Simulation summary

Calculations on the V_C–V_C pair in 4H-carborundum [P6₃mc] (4H polytype, charge -1, spin 1/2, on the quasi-cubic site of C and the quasi-cubic site of C, about C1 symmetry, nucleus: C with 4 Si at 1.87 to 1.89 Å, 4.83 Å from the atom with the most spin) with HSE06 yield a smallest-magnitude principal component of the carbon-13 HFC tensor of 21.8 MHz, an A(¹³C) principal value (second largest in magnitude) of 21.9 MHz, a largest-magnitude principal component of the carbon-13 HFC tensor of 32.9 MHz and a core contribution to A_iso(¹³C) of -3.35 MHz.